Computed values

Within HSE06, W2Co2Ni3 [Cmmm] is found to have a mean density of states in a window of roughly ±0.2 eV centred on E$_F$ of 0.357 states/eV per atom, a spin polarisation in the vicinity of the Fermi level of 7.80 % and a maximum site-projected spin moment of 2.189 μB.